a Si dangling bond (backed by three O) with added H near the interface of SiO2 on Si(001) (model 2), 2.6 Å into the amorphous SiO2 from interface 1
functional: DFT-r2SCAN
remark: one site in one model; shallow levels aren't counted; a lower structure may be missing
thermodynamically stable charge state across the entire band gap of Si: 0.00 e